Simulation summary

HISS run on Cl occupying the oxygen site in underdense a-InGaZnO4 (ρ = 5.53 g cm⁻³), averaged over sites (remark: a learned potential made the glass; not checked against measurements; some of its traps are shallow in r2SCAN, and may ionise in a larger cell) finished: charge-state transition level (1+/1−) under the CBM = -0.13 eV